Calculations on nitrogen incorporated on the oxygen sublattice (N_{O}) (4-fold site) in CaSc₂MoO₆ (R3, #146) (substituted fraction x = 1/24) with r2SCAN (remark: doubtful: two programs disagree under PBEsol) yield a maximum local spin moment of 1.209 Bohr magnetons.